First-principles data

formula, symmetry, system, functional, remark, result
BiMg₂O₆P, "Pnma, orthorhombic", "Li substituting for Mg (Li_Mg), site 4c at 0.41 0.25 0.8", HSE06, further charges may be stable, transition level above valence band (0/-1) 0.78 eV; transition level below conduction band (0/-1) 4.30 eV
LuCuO2, R-3m, "(11-20) surface, ending in LuCuO2 over LuCuO2", r2SCAN, -, surface energy 1.21 J/m2